PBE run on orthorhombic MoTaN2 (Pmm2) finished: average volume per atom = 10.5 A^3/atom